C14H14Cl2N4Zn (space group P21) by r2SCAN+rVV10 → effective electron mass in the b direction 3.9 m0, effective mass of electrons at an angle of 2° to the crystallographic c axis 5.5 m0, CB effective mass me* at 2° from the a* direction 7.5 m0
Mn8O13F3 (space group Pm) by r2SCAN+U → effective electron mass in the b direction 2.2 m0, me* along a 2.4 m0
AgZnF3 (space group R-3c) by r²SCAN → effective mass of electrons in the (001) plane 0.42 m0, effective electron mass in the c direction 0.46 m0
ThTl2I4Br2 (space group C2/m) by r2SCAN+rVV10 → electron effective mass at 13° from the normal to the ab plane 1.3 m0, electron effective mass perpendicular to that direction 0.43 m0
MnCoO4 (space group C2/m) by r2SCAN+U+rVV10 → electron m* at 13° relative to [10−1] 0.81 m0, effective electron mass in the b direction 0.90 m0, electron m* at 28° relative to [101] 2.1 m0
KCaCO3F (space group P-6m2) by r²SCAN → effective mass of electrons in the (001) plane 0.66 m0, effective electron mass in the c direction 0.55 m0
NaBNH5 (space group Pbca) by r2SCAN+rVV10 → effective electron mass in the b direction 0.66 m0, effective electron mass in the c direction 0.72 m0, me* along a 0.82 m0
TiK3F8 (space group Cmcm) by r²SCAN → effective electron mass in the c direction 28 m0
Sc(NO3)2(OH)·3H2O (space group P-1) by r2SCAN+rVV10 → electron m* at 13° relative to [1−11] 2.4 m0, electron m* at 13° relative to [11−1] 3.1 m0, electron m* at 12° relative to [1−1−1] 14 m0
InBiCaBr6 (space group P-31c) by r2SCAN+rVV10 → effective mass of electrons in the (001) plane 1.2 m0, effective electron mass in the c direction 1.1 m0
C5H16CrN2O4 (space group P-1) by r2SCAN+rVV10 → electron effective mass in a direction tilted 10 degrees from the a axis 9.8 m0, electron m* at 13° relative to [111] 28 m0
Cr3Mn2O12 (space group P2_1/c) by r2SCAN+U → electron effective mass perpendicular to the ab plane 12 m0
CrLi2O3 (space group C2/c) by r2SCAN+U → effective electron mass in the c direction 3.0 m0, effective electron mass in the b direction 38 m0
GaCu3BaS4 (space group P3_221) by r²SCAN → effective mass of electrons in the (001) plane 0.20 m0, effective electron mass in the c direction 0.21 m0
TlCuSeO5H (space group P2_1/m) by r²SCAN → effective electron mass in the b direction 2.0 m0, electron m* at 4° relative to [101] 16 m0, electron effective mass in a direction tilted 27 degrees from the a axis 45 m0
perovskite CrInO3 by r2SCAN+U → effective electron mass in the b direction 0.32 m0, effective electron mass in the c direction 0.37 m0, me* along a 0.41 m0